Computed values

1. Al4Pt3CoY2 in P-4m2, No. 115: r2SCAN nearest neighbours (Co–Al) 2.43 Å, nearest neighbours (Pt–Al) 2.43 Å, nearest neighbours (Y–Co) 3.19 Å
2. Ag3PO4 in I-42m, No. 121: r2SCAN nearest neighbours (P–O) 1.55 Å, nearest neighbours (Ag–O) 2.34 Å
3. VAuBaTe3 in P21/m, No. 11: r²SCAN+rVV10 nearest neighbours (Au–Te) 2.70 Å, nearest neighbours (V–Te) 2.77 Å, nearest neighbours (Ba–Au) 3.41 Å
4. PtNi7Co4 in P-1, No. 2: r2SCAN nearest neighbours (Co–Co) 2.41 Å, nearest neighbours (Co–Ni) 2.42 Å, nearest neighbours (Ni–Ni) 2.42 Å, nearest neighbours (Ni–Pt) 2.51 Å
5. Mn3MoW2B4 in Amm2, No. 38: r2SCAN nearest neighbours (B–B) 1.80 Å, nearest neighbours (Mn–B) 2.23 Å, nearest neighbours (W–B) 2.32 Å, nearest neighbours (Mo–B) 2.33 Å
6. Ga2ZnAg in C2/c, No. 15: r2SCAN nearest neighbours (Zn–Ga) 2.58 Å, nearest neighbours (Ag–Ga) 2.63 Å
7. PdNi2Sc in P4/mmm, No. 123: r2SCAN nearest neighbours (Ni–Pd) 2.67 Å, nearest neighbours (Sc–Ni) 2.67 Å
8. D024 Pt3Hf: r2SCAN nearest neighbours (Pt–Pt) 2.78 Å, nearest neighbours (Hf–Pt) 2.83 Å
9. Y3SbSe in Pnma: r²SCAN+rVV10 nearest neighbours (Y–Se) 2.75 Å, nearest neighbours (Y–Sb) 3.17 Å
10. SnGeTe3 in P-31m, No. 162: r²SCAN+rVV10 nearest neighbours (Ge–Ge) 2.43 Å, nearest neighbours (Ge–Te) 2.58 Å, nearest neighbours (Sn–Te) 3.09 Å
11. SrCa3Ag8 in R3m: r2SCAN nearest neighbours (Ag–Ag) 2.86 Å, nearest neighbours (Ca–Ag) 3.31 Å, nearest neighbours (Sr–Ag) 3.38 Å
12. MnLuF7 in P21/m, No. 11: r²SCAN+U nearest neighbours (Mn–F) 1.78 Å, nearest neighbours (Lu–F) 2.10 Å
13. In2MnCdCl6 in R-3, No. 148: r²SCAN+U+rVV10 nearest neighbours (Mn–Cl) 2.51 Å, nearest neighbours (Cd–Cl) 2.61 Å, nearest neighbours (In–Cl) 3.17 Å
14. PtCuBa3O6 in C2/c, No. 15: r2SCAN nearest neighbours (Cu–O) 1.99 Å, nearest neighbours (Pt–O) 2.04 Å, nearest neighbours (Ba–O) 2.60 Å
15. CaSr2Se3 in P-3m1, No. 164: r²SCAN+rVV10 nearest neighbours (Ca–Se) 3.00 Å, nearest neighbours (Sr–Se) 3.10 Å
16. ReCeK2O6 in P4mm, No. 99: r²SCAN+U nearest neighbours (Re–O) 1.73 Å, nearest neighbours (Ce–O) 2.19 Å, nearest neighbours (K–O) 2.89 Å
17. V2CrPd8 in C2/m: r2SCAN nearest neighbours (V–Pd) 2.64 Å, nearest neighbours (Cr–Pd) 2.70 Å
18. MoSc5 in Cm, No. 8: r2SCAN nearest neighbours (Sc–Mo) 2.71 Å, nearest neighbours (Sc–Sc) 3.01 Å
19. GaZn2Ta in P4/mmm, No. 123: r2SCAN nearest neighbours (Ta–Ga) 2.73 Å, nearest neighbours (Zn–Zn) 2.73 Å
20. Na2LiGaF6 in P21/c: r2SCAN nearest neighbours (Ga–F) 1.89 Å, nearest neighbours (Li–F) 2.02 Å, nearest neighbours (Na–F) 2.27 Å
21. TlMnInBr4 in P21/m: r²SCAN+U+rVV10 nearest neighbours (Mn–Br) 2.48 Å, nearest neighbours (In–Br) 3.23 Å, nearest neighbours (Tl–Br) 3.27 Å
22. ScB12C2 in Imma, No. 74: r2SCAN nearest neighbours (B–B) 1.64 Å, nearest neighbours (B–C) 1.64 Å, nearest neighbours (Sc–C) 2.38 Å
23. AuNi4Mn in F-43m, No. 216: r2SCAN nearest neighbours (Ni–Ni) 2.35 Å, nearest neighbours (Mn–Ni) 2.76 Å, nearest neighbours (Ni–Au) 2.76 Å
24. (C6H10O4N2)Cl2 in P-1: r²SCAN+rVV10 nearest neighbours (H–O) 0.98 Å, nearest neighbours (H–N) 1.03 Å, nearest neighbours (C–O) 1.35 Å, nearest neighbours (C–C) 1.39 Å, nearest neighbours (H–Cl) 2.09 Å
25. ScYGeSe in R3m, No. 160: r2SCAN nearest neighbours (Sc–Ge) 2.73 Å, nearest neighbours (Sc–Se) 2.85 Å, nearest neighbours (Y–Ge) 2.85 Å
26. C40 VSi2 in P6422: r2SCAN nearest neighbours (Si–Si) 2.46 Å, nearest neighbours (V–Si) 2.49 Å
27. BiNb4Se8 in Imm2: r2SCAN nearest neighbours (Nb–Se) 2.52 Å, nearest neighbours (Bi–Se) 2.70 Å
28. SnIrZr in P-62m, No. 189: r2SCAN nearest neighbours (Ir–Sn) 2.70 Å, nearest neighbours (Zr–Ir) 2.89 Å
29. Sm2LaLi3Se6 in C2/m, No. 12: r2SCAN nearest neighbours (Li–Se) 2.81 Å, nearest neighbours (Sm–Se) 2.92 Å, nearest neighbours (La–Se) 2.99 Å
30. RuMn4Ti5 in P4/mmm, No. 123: r2SCAN nearest neighbours (Ti–Mn) 2.60 Å, nearest neighbours (Ti–Ru) 2.64 Å
31. SnNa3Si3O9F in C2/m, No. 12: r2SCAN nearest neighbours (Si–O) 1.61 Å, nearest neighbours (Sn–O) 2.05 Å, nearest neighbours (Na–F) 2.13 Å
32. Ba3AsAt2 in C2/m: r²SCAN+rVV10 nearest neighbours (Ba–As) 3.24 Å, nearest neighbours (Ba–At) 3.52 Å